When intermetallic Y$_{2}$PdAl (space group P4/mmm, #123) is calculated with r²SCAN, the N(E$_{F}$) is 0.49 per eV per atom. We ran r²SCAN on scandium iridium germanide (Sc$_{3}$IrGe$_{2}$) (space group Pnma, #62) and found that its N(E$_{F}$) is 0.37 per eV per atom. We ran r²SCAN on intermetallic Sc$_{5}$Ir$_{4}$Pt (space group P4/mmm, #123) and found that its N(E$_{F}$) is 0.29 per eV per atom. We ran r²SCAN on intermetallic Y$_{4}$FeZn (space group C2/c, #15) and found that its N(E$_{F}$) is 0.67 per eV per atom. We ran r²SCAN on intermetallic MgPd$_{5}$Au$_{2}$ (space group Pbam, #55) and found that its N(E$_{F}$) is 0.64 per eV per atom. We ran r²SCAN on silver cobalt selenide (AgCo$_{2}$Se$_{4}$) (space group Fd$\bar{3}$m, #227) and found that its N(E$_{F}$) is 0.47 per eV per atom. We ran r²SCAN on intermetallic YIn$_{8}$ (space group I4/mmm, #139) and found that its N(E$_{F}$) is 0.45 per eV per atom. When intermetallic Mg$_{4}$Ga (space group Imma, #74) is calculated with r²SCAN, the N(E$_{F}$) is 0.34 per eV per atom.